1. diffusion of the O vacancy along the Σ13 (510)[001] symmetric tilt grain boundary in rock-salt MgO, charge 0: HSE06 (remark: not checked against measurements; not relaxed in its magnetic state) defect segregation energy with respect to bulk MgO (negative = bound) -0.65 eV